Computed values

ordered Mg0.5Zn0.5Se, slab cut parallel to the (11-20) plane, about 10 Å thick, with O for the outermost Se / HSE06@PBE / calculated smallest direct gap 2.768 eV
Ti, slab cut parallel to the (10-10) plane, about 13 Å thick / PBEsol / work function 3.94 eV